{"formula": "ZnScGaO4", "sg": "P4322", "case": "(111) surface", "xc": "r²SCAN+rVV10", "surface energy [J m-2]": 1.66}
{"formula": "Zn2Ge2AsP3(201) surface", "sg": "C2", "xc": "r2SCAN meta-GGA", "surface energy [J m-2]": 0.89}
{"formula": "NiAs2O6(10-11) surface", "sg": "P-31m", "xc": "r2SCAN meta-GGA", "surface energy [J m-2]": 1.07}
{"formula": "LaIr2Al2(104) surface", "sg": "P4/nmm", "xc": "r2SCAN meta-GGA", "surface energy [J m-2]": 1.67}
{"formula": "Ge7Si25(1-11) surface", "sg": "P1", "xc": "r2SCAN meta-GGA", "surface energy [J m-2]": 1.43}
{"formula": "KNaSO4(10-10) surface", "sg": "P3m1", "xc": "r²SCAN+rVV10", "remark": "perhaps lowered by a distortion", "surface energy [J m-2]": 0.51}
{"formula": "CsSbTeO6", "sg": "Imma", "case": "(031) surface", "xc": "r2SCAN meta-GGA", "remark": "may be polar", "surface energy [J m-2]": 1.27}
{"formula": "TbMoO4Cl(001) surface", "sg": "C2/m", "xc": "r2SCAN meta-GGA", "surface energy [J m-2]": 0.34}
{"formula": "Mn2FeAl3(310) surface", "sg": "C2/m", "xc": "r2SCAN meta-GGA", "surface energy [J m-2]": 1.58}
{"formula": "Nb3Re2C(100) surface", "sg": "P4132", "xc": "r2SCAN meta-GGA", "surface energy [J m-2]": 2.60}
{"formula": "Ti4CN3", "sg": "R-3m", "case": "(01-18) surface", "xc": "r2SCAN meta-GGA", "surface energy [J m-2]": 1.57}
{"formula": "Ag2Ga2TeS3(001) surface", "sg": "C2", "xc": "r2SCAN meta-GGA", "surface energy [J m-2]": 0.36}
{"formula": "CaNdCoO4", "sg": "I4mm", "case": "(110) surface, no spin", "xc": "r²SCAN+U", "remark": "may be polar", "surface energy [J m-2]": 2.45}
{"formula": "CuIn5S8", "sg": "F-43m", "case": "(210) surface", "xc": "r2SCAN meta-GGA", "surface energy [J m-2]": 0.46}
{"formula": "AgCuZrTe3(20-1) surface", "sg": "C2/m", "xc": "r²SCAN+rVV10", "surface energy [J m-2]": 0.28}
{"formula": "BaPd2InSn(100) surface", "sg": "P4/nmm", "xc": "r2SCAN meta-GGA", "remark": "perhaps lowered by a distortion", "surface energy [J m-2]": 0.75}
{"formula": "La2InGe2", "sg": "P4/mbm", "case": "(100) surface", "xc": "r²SCAN+rVV10", "surface energy [J m-2]": 1.02}
{"formula": "Ir3B2(131) surface", "sg": "Fdd2", "xc": "r2SCAN meta-GGA", "surface energy [J m-2]": 2.27}
{"formula": "Sr2CuFeO3S", "sg": "P4/nmm", "case": "(102) surface", "xc": "r2SCAN meta-GGA", "surface energy [J m-2]": 0.83}
{"formula": "CrB-type YGe(010) surface", "xc": "r2SCAN meta-GGA", "surface energy [J m-2]": 1.02}
{"formula": "Cu2CdSiTe2S2", "sg": "Fmm2", "case": "(001) surface", "xc": "r2SCAN meta-GGA", "surface energy [J m-2]": 0.33}
{"formula": "Dy4MgS7(31-1) surface", "sg": "C2/m", "xc": "r²SCAN+rVV10", "surface energy [J m-2]": 0.78}
{"formula": "FeCo3Ge(11-20) surface", "sg": "R3m", "xc": "r2SCAN meta-GGA", "surface energy [J m-2]": 1.93}
{"formula": "Rb4HfS4(001) surface", "sg": "I-42m", "xc": "r²SCAN+rVV10", "surface energy [J m-2]": 0.22}